Simulation summary

[r²SCAN+rVV10] P2S5 in P31m: formation energy = -0.15 eV per atom; vs experiment: P4S10 (P-1): formation enthalpy -364 kJ/mol, or -0.269 eV/atom (298 K)
[r²SCANh] Li6Ag4Mg5Si5S20 in Pc: formation energy = -1.15 eV per atom
[r²SCAN+rVV10] TiRu2P3 in Pnma: formation energy = -0.80 eV per atom
[r2SCAN meta-GGA] Cu5O4F in P21: formation energy = -0.85 eV per atom